With r2SCAN meta-GGA, we obtain for theta-CuGa2 (-2.25% biaxial strain in the (001) plane) (remark: doubtful) a strain energy per atom of 8.784 meV per atom.
Calculations on Cd3Mg4S4Se3 in R3m (+2.4% biaxial strain in the (11-20) plane, other dimensions held) with DFT (PBEsol) yield a strain energy per atom of 10.02 meV per atom and a mean in-plane normal stress in the tension-positive convention of 2.708 GPa.
Calculations on FeRhPtAl in Pmmm (+3% uniaxial strain along [010], other dimensions held) with PET-OMat-S (machine-learned potential) yield a strain energy per atom of 10.57 meV per atom and a uniaxial stress σ (positive in tension) of 7.936 GPa.
With PBE+D3, we obtain for Sb2S3 in R-3m (-1% biaxial strain in the (0001) plane) (remark: doubtful: it includes the strain energy of another functional's geometry) a strain energy per atom of 5.110 meV per atom.
Calculations on orthorhombic intermetallic MnFeCo2Ni4 in No. 25 (+2.25% biaxial strain in the (001) plane, other dimensions held) with DFT (PBEsol) (remark: doubtful) yield a strain energy per atom of 13.26 meV per atom.
Calculations on monoclinic ordered In0.5Ga0.5N in No. 8 (+1.2% biaxial strain in the (010) plane) with GFN1-xTB (tight binding) yield a strain energy per atom of 2.123 meV per atom and a mean in-plane normal stress in the tension-positive convention of 1.890 GPa.
Calculations on a sheet of HfTiS2Se2 (+2.4% uniaxial strain along a shortest lattice vector) with r2SCAN meta-GGA yield a strain energy per atom of 4.718 meV per atom and an in-plane uniaxial stress (+ tensile, − compressive) of 1.739 N/m.
With PET-MAD-S 1.6 (machine-learned potential), we obtain for orthorhombic In2GaTe2Se in No. 71 (+3% uniaxial strain along [010]) a strain energy per atom of 4.861 meV per atom and a uniaxial stress σ (positive in tension) of 1.850 GPa.